Calculated properties

scalar-relativistic r2SCAN gives an isolated neutral Be–Te atom pair (energy: CM frame, scattering: classical, potential: repulsive part, state: lowest found) (remark: not checked against measurements) a momentum-transfer cross section (at 100 eV) of 2.55 Å², a momentum-transfer cross section (at 300 eV) of 1.38 Å², a momentum-transfer cross section (at 1000 eV) of 0.613 Å² and a momentum-transfer cross section (at 3000 eV) of 0.252 Å².
scalar-relativistic MP2 predicts that an isolated pair of neutral Se and I atoms (lowest electronic state found, classical scattering by the repulsive part of the potential, by centre-of-mass energy) (remark: not checked against measurements) has a momentum-transfer cross section (at 100 eV) of 5.17 Å² and a momentum-transfer cross section (at 300 eV) of 3.21 Å².
scalar-relativistic CCSD(T) predicts that an isolated neutral Ge–La atom pair (energy: CM frame, scattering: classical, potential: repulsive part, state: lowest found) (remark: not checked against measurements; less sure, as one determinant describes the pair poorly) has a momentum-transfer cross section (at 100 eV) of 5.10 Å², a momentum-transfer cross section (at 300 eV) of 3.13 Å², a momentum-transfer cross section (at 1000 eV) of 1.72 Å² and a momentum-transfer cross section (at 3000 eV) of 0.904 Å².
scalar-relativistic r2SCAN gives an isolated neutral V–Co atom pair (energy: CM frame, scattering: classical, potential: repulsive part, state: lowest found) (remark: not checked against measurements) a momentum-transfer cross section (at 100 eV) of 2.87 Å², a momentum-transfer cross section (at 300 eV) of 1.81 Å², a momentum-transfer cross section (at 1000 eV) of 0.999 Å² and a momentum-transfer cross section (at 3000 eV) of 0.520 Å².
scalar-relativistic MP2 gives an isolated neutral In–Pb atom pair (energy: CM frame, scattering: classical, potential: repulsive part, state: lowest found) (remark: not checked against measurements) a momentum-transfer cross section (at 100 eV) of 5.86 Å² and a momentum-transfer cross section (at 300 eV) of 3.91 Å².
scalar-relativistic MP2 predicts that an isolated neutral Ca–Sn atom pair (energy: CM frame, scattering: classical, potential: repulsive part, state: lowest found) (remark: not checked against measurements) has a momentum-transfer cross section (at 100 eV) of 4.70 Å², a momentum-transfer cross section (at 300 eV) of 2.76 Å², a momentum-transfer cross section (at 1000 eV) of 1.42 Å² and a momentum-transfer cross section (at 3000 eV) of 0.709 Å².
scalar-relativistic Hartree-Fock gives an isolated neutral Ne–Ba atom pair (energy: CM frame, scattering: classical, potential: repulsive part, state: lowest found) (remark: not checked against measurements) a momentum-transfer cross section (at 100 eV) of 3.64 Å², a momentum-transfer cross section (at 300 eV) of 2.16 Å² and a momentum-transfer cross section (at 1000 eV) of 1.08 Å².
scalar-relativistic MP2 gives an isolated neutral O–Xe atom pair (energy: CM frame, scattering: classical, potential: repulsive part, state: lowest found) (remark: not checked against measurements) a momentum-transfer cross section (at 100 eV) of 3.19 Å², a momentum-transfer cross section (at 300 eV) of 1.93 Å², a momentum-transfer cross section (at 1000 eV) of 0.933 Å² and a momentum-transfer cross section (at 3000 eV) of 0.425 Å².
scalar-relativistic PBE0 gives an isolated pair of neutral P and Lu atoms (lowest electronic state found, classical scattering by the repulsive part of the potential, by centre-of-mass energy) (remark: not checked against measurements) a momentum-transfer cross section (at 100 eV) of 3.95 Å², a momentum-transfer cross section (at 300 eV) of 2.43 Å², a momentum-transfer cross section (at 1000 eV) of 1.26 Å² and a momentum-transfer cross section (at 3000 eV) of 0.645 Å².
scalar-relativistic PBE0 predicts that an isolated neutral Ga–Mo atom pair (energy: CM frame, scattering: classical, potential: repulsive part, state: lowest found) (remark: not checked against measurements) has a momentum-transfer cross section (at 100 eV) of 4.27 Å², a momentum-transfer cross section (at 300 eV) of 2.64 Å², a momentum-transfer cross section (at 1000 eV) of 1.43 Å² and a momentum-transfer cross section (at 3000 eV) of 0.777 Å².
scalar-relativistic MP2 gives an isolated neutral Na–Mn atom pair (energy: CM frame, scattering: classical, potential: repulsive part, state: lowest found) (remark: not checked against measurements; less sure, as one determinant describes the pair poorly) a momentum-transfer cross section (at 100 eV) of 2.81 Å², a momentum-transfer cross section (at 300 eV) of 1.51 Å², a momentum-transfer cross section (at 1000 eV) of 0.697 Å² and a momentum-transfer cross section (at 3000 eV) of 0.319 Å².
scalar-relativistic PBE0 gives an isolated pair of neutral Cu and Nb atoms (lowest electronic state found, classical scattering by the repulsive part of the potential, by centre-of-mass energy) (remark: not checked against measurements) a momentum-transfer cross section (at 100 eV) of 3.84 Å², a momentum-transfer cross section (at 300 eV) of 2.43 Å², a momentum-transfer cross section (at 1000 eV) of 1.38 Å² and a momentum-transfer cross section (at 3000 eV) of 0.741 Å².
scalar-relativistic CCSD(T) gives an isolated pair of neutral Y and Ta atoms (lowest electronic state found, classical scattering by the repulsive part of the potential, by centre-of-mass energy) (remark: not checked against measurements) a momentum-transfer cross section (at 100 eV) of 4.97 Å², a momentum-transfer cross section (at 300 eV) of 3.23 Å², a momentum-transfer cross section (at 1000 eV) of 1.85 Å² and a momentum-transfer cross section (at 3000 eV) of 1.03 Å².
scalar-relativistic CCSD(T) gives an isolated pair of neutral Ga and Ta atoms (lowest electronic state found, classical scattering by the repulsive part of the potential, by centre-of-mass energy) (remark: not checked against measurements; less sure, as one determinant describes the pair poorly) a momentum-transfer cross section (at 100 eV) of 4.49 Å².
scalar-relativistic ωB97M-V predicts that an isolated pair of neutral Be and La atoms (lowest electronic state found, classical scattering by the repulsive part of the potential, by centre-of-mass energy) (remark: not checked against measurements) has a momentum-transfer cross section (at 100 eV) of 2.73 Å², a momentum-transfer cross section (at 300 eV) of 1.44 Å², a momentum-transfer cross section (at 1000 eV) of 0.638 Å² and a momentum-transfer cross section (at 3000 eV) of 0.262 Å².
scalar-relativistic CCSD(T) gives an isolated pair of neutral B and Al atoms (lowest electronic state found, classical scattering by the repulsive part of the potential, by centre-of-mass energy) (remark: not checked against measurements) a momentum-transfer cross section (at 100 eV) of 1.69 Å², a momentum-transfer cross section (at 300 eV) of 0.810 Å², a momentum-transfer cross section (at 1000 eV) of 0.319 Å² and a momentum-transfer cross section (at 3000 eV) of 0.105 Å².
scalar-relativistic ωB97M-V predicts that an isolated neutral Cl–Fe atom pair (energy: CM frame, scattering: classical, potential: repulsive part, state: lowest found) (remark: not checked against measurements) has a momentum-transfer cross section (at 100 eV) of 3.00 Å², a momentum-transfer cross section (at 300 eV) of 1.79 Å², a momentum-transfer cross section (at 1000 eV) of 0.927 Å² and a momentum-transfer cross section (at 3000 eV) of 0.435 Å².
scalar-relativistic PBE0 predicts that an isolated pair of neutral Mg and Au atoms (lowest electronic state found, classical scattering by the repulsive part of the potential, by centre-of-mass energy) (remark: not checked against measurements) has a momentum-transfer cross section (at 100 eV) of 3.94 Å², a momentum-transfer cross section (at 300 eV) of 2.39 Å², a momentum-transfer cross section (at 1000 eV) of 1.23 Å² and a momentum-transfer cross section (at 3000 eV) of 0.616 Å².
scalar-relativistic ωB97M-V gives an isolated neutral In–Tl atom pair (energy: CM frame, scattering: classical, potential: repulsive part, state: lowest found) (remark: not checked against measurements) a momentum-transfer cross section (at 100 eV) of 5.88 Å², a momentum-transfer cross section (at 300 eV) of 3.89 Å², a momentum-transfer cross section (at 1000 eV) of 2.23 Å² and a momentum-transfer cross section (at 3000 eV) of 1.26 Å².
scalar-relativistic PBE0 gives an isolated pair of neutral As and Rh atoms (lowest electronic state found, classical scattering by the repulsive part of the potential, by centre-of-mass energy) (remark: not checked against measurements) a momentum-transfer cross section (at 100 eV) of 4.37 Å², a momentum-transfer cross section (at 300 eV) of 2.85 Å², a momentum-transfer cross section (at 1000 eV) of 1.55 Å² and a momentum-transfer cross section (at 3000 eV) of 0.823 Å².
scalar-relativistic LDA predicts that the Rh + Rh system (two neutral atoms in free space) (energy: CM frame, scattering: classical, potential: repulsive part, state: lowest found) (remark: not checked against measurements) has a momentum-transfer cross section (at 100 eV) of 4.51 Å², a momentum-transfer cross section (at 300 eV) of 3.02 Å², a momentum-transfer cross section (at 1000 eV) of 1.80 Å² and a momentum-transfer cross section (at 3000 eV) of 0.990 Å².
scalar-relativistic LDA predicts that an isolated neutral He–V atom pair (energy: CM frame, scattering: classical, potential: repulsive part, state: lowest found) (remark: not checked against measurements) has a momentum-transfer cross section (at 100 eV) of 1.21 Å², a momentum-transfer cross section (at 300 eV) of 0.568 Å², a momentum-transfer cross section (at 1000 eV) of 0.217 Å² and a momentum-transfer cross section (at 3000 eV) of 0.0697 Å².
scalar-relativistic MP2 gives an isolated neutral K–Zn atom pair (energy: CM frame, scattering: classical, potential: repulsive part, state: lowest found) (remark: not checked against measurements) a momentum-transfer cross section (at 100 eV) of 3.46 Å², a momentum-transfer cross section (at 300 eV) of 1.98 Å², a momentum-transfer cross section (at 1000 eV) of 1.03 Å² and a momentum-transfer cross section (at 3000 eV) of 0.505 Å².
scalar-relativistic Hartree-Fock gives an isolated pair of neutral Se and Cs atoms (lowest electronic state found, classical scattering by the repulsive part of the potential, by centre-of-mass energy) (remark: not checked against measurements) a momentum-transfer cross section (at 100 eV) of 5.56 Å², a momentum-transfer cross section (at 300 eV) of 3.36 Å², a momentum-transfer cross section (at 1000 eV) of 1.81 Å² and a momentum-transfer cross section (at 3000 eV) of 0.941 Å².
scalar-relativistic Hartree-Fock gives an isolated pair of neutral S and Ag atoms (lowest electronic state found, classical scattering by the repulsive part of the potential, by centre-of-mass energy) (remark: not checked against measurements) a momentum-transfer cross section (at 100 eV) of 3.80 Å², a momentum-transfer cross section (at 300 eV) of 2.36 Å², a momentum-transfer cross section (at 1000 eV) of 1.25 Å² and a momentum-transfer cross section (at 3000 eV) of 0.606 Å².
scalar-relativistic CCSD(T) gives an isolated neutral Ag–Cs atom pair (energy: CM frame, scattering: classical, potential: repulsive part, state: lowest found) (remark: not checked against measurements) a momentum-transfer cross section (at 100 eV) of 5.50 Å², a momentum-transfer cross section (at 300 eV) of 3.60 Å², a momentum-transfer cross section (at 1000 eV) of 2.07 Å² and a momentum-transfer cross section (at 3000 eV) of 1.11 Å².
scalar-relativistic CCSD(T) gives an isolated neutral Ca–Hg atom pair (energy: CM frame, scattering: classical, potential: repulsive part, state: lowest found) (remark: not checked against measurements) a momentum-transfer cross section (at 100 eV) of 4.72 Å².
scalar-relativistic MP2 gives the In + In system (two neutral atoms in free space) (energy: CM frame, scattering: classical, potential: repulsive part, state: lowest found) (remark: not checked against measurements) a momentum-transfer cross section (at 100 eV) of 5.43 Å² and a momentum-transfer cross section (at 300 eV) of 3.57 Å².
scalar-relativistic r2SCAN gives an isolated neutral Ga–Kr atom pair (energy: CM frame, scattering: classical, potential: repulsive part, state: lowest found) (remark: not checked against measurements) a momentum-transfer cross section (at 100 eV) of 4.16 Å², a momentum-transfer cross section (at 300 eV) of 2.50 Å², a momentum-transfer cross section (at 1000 eV) of 1.39 Å² and a momentum-transfer cross section (at 3000 eV) of 0.722 Å².
scalar-relativistic r2SCAN gives an isolated neutral F–Cr atom pair (energy: CM frame, scattering: classical, potential: repulsive part, state: lowest found) (remark: not checked against measurements) a momentum-transfer cross section (at 100 eV) of 2.18 Å², a momentum-transfer cross section (at 300 eV) of 1.24 Å², a momentum-transfer cross section (at 1000 eV) of 0.618 Å² and a momentum-transfer cross section (at 3000 eV) of 0.266 Å².
scalar-relativistic CCSD(T) predicts that an isolated pair of neutral Cl and As atoms (lowest electronic state found, classical scattering by the repulsive part of the potential, by centre-of-mass energy) (remark: not checked against measurements) has a momentum-transfer cross section (at 100 eV) of 3.69 Å², a momentum-transfer cross section (at 300 eV) of 2.13 Å² and a momentum-transfer cross section (at 1000 eV) of 1.06 Å².
scalar-relativistic r2SCAN predicts that the F + F system (two neutral atoms in free space) (energy: CM frame, scattering: classical, potential: repulsive part, state: lowest found) (remark: not checked against measurements) has a momentum-transfer cross section (at 100 eV) of 1.42 Å², a momentum-transfer cross section (at 300 eV) of 0.803 Å², a momentum-transfer cross section (at 1000 eV) of 0.354 Å² and a momentum-transfer cross section (at 3000 eV) of 0.128 Å².